Computed values

HfN, (11-20) film, about 8 Å thick, with Zr for the outermost Hf by HSE12 => work function Φ 3.3 eV
Ag5Cu3 intermetallic (I4mm), (100) surface, slab thickness = 5.9 Å by r²SCAN => work function Φ 4.3 eV
Ca2Ni (Cmcm), (001) surface, 7.9 Å film by HISS => work function Φ 2.6 eV
magnesium platinum silver oxide (Mg2PtAg3O6), film, in (010) orientation,, approximately 14 Å in thickness, {11-20}-oriented in the parent hexagonal frame, barium in place of the outermost magnesium by r²SCAN => work function Φ 2.6 eV
TiSiNbGe3 (C2), (100) surface, 4.3 Å film by r²SCAN => work function Φ 4.5 eV
Fe2Co3 intermetallic, film, in (0001) orientation,, thickness ≈ 8 Å, indexed as {111} in the underlying cubic cell, Pd substituted for the outermost Co by optB88-vdW => work function Φ 4.4 eV
barium copper selenide (BaCuSe2), film, in (001) orientation,, thickness ≈ 9 Å, indices referred to the ordered cell by HISS => work function Φ 5.7 eV
manganese diantimonide (001) surface (Pa-3), slab thickness = 12.9 Å by HSE (remark: doubtful) => work function Φ 4.2 eV
Sc4Ag2CuAl intermetallic (R-3m), (11-20) surface, slab thickness = 7.1 Å by r²SCAN => work function Φ 3.8 eV
nickel germanide (NiGe4) (P4/nbm), (101) surface, slab thickness = 3.8 Å by HSE (remark: doubtful) => work function Φ 4.9 eV
barium cuprate (10-10) surface (P3_121), slab thickness = 11.4 Å by r²SCAN => work function Φ 3.8 eV
niobium tungsten carbide (Nb3WC4) (R-3m), (11-20) surface, slab thickness = 4.7 Å by HSE => work function Φ 4.1 eV
Pt3CuAl6 intermetallic (P3m1), (11-20) surface, slab thickness = 4.2 Å by optB88-vdW => work function Φ 4.7 eV
TiTaCo2 (P4/mmm), (110) surface, 8.0 Å film by HSEsol => work function Φ 4.4 eV
scandium titanium ruthenium silicide (Sc2TiRu3Si3) (Amm2), (010) surface, slab thickness = 11.6 Å by vdW-DF3-opt2 => work function Φ 4.1 eV
Al2MnWO8 (Cmmm), (100) surface, 9.3 Å film by GGA-PBEsol => work function Φ 7.3 eV
NbSn intermetallic (Cmcm), (001) surface, slab thickness = 17.7 Å by GGA-PBEsol => work function Φ 3.9 eV
MoPt3 intermetallic (I4/mmm), (100) surface, slab thickness = 7.7 Å by BLYP => work function Φ 5.0 eV
half-Heusler VRuSb (F-43m), (110) surface, 6.3 Å film by MVS => work function Φ 4.4 eV
MgHfNiZn intermetallic (F-43m), (110) surface, slab thickness = 4.4 Å by DFT-LDA => work function Φ 4.3 eV
dicobalt germanide, film, in (100) orientation,, thickness of about 7 Å, with substitution of the outermost Co by Ni by HSE (remark: doubtful: the run may have ended in a false, metastable or unconverged electronic or spin state) => work function Φ 4.5 eV
Mg2NbIr intermetallic (F-43m), (110) surface, slab thickness = 13.5 Å by HSE => work function Φ 4.0 eV
Au3Sn2Bi intermetallic (P2_1/m), (100) surface, slab thickness = 14.4 Å by DFT-LDA => work function Φ 4.4 eV
AuAgIn intermetallic (I4mm), (110) surface, slab thickness = 7.6 Å by r²SCAN => work function Φ 4.5 eV